Simulation summary

Task: estimate the r2SCAN+rVV10 result for hexagonal Dy(10-10) covered by body-centered cubic Li(100).
Answer: work of separation 1.30 J/m², shortest distance across 3.10 Å and contact potential -0.423 eV

Task: estimate the r2SCAN+rVV10 result for tetragonal Sr4P2O(101) covered by monoclinic Ta2O5(100).
Answer: work of separation 1.52 J/m², shortest distance across 1.93 Å and interface dipole 2.22 eV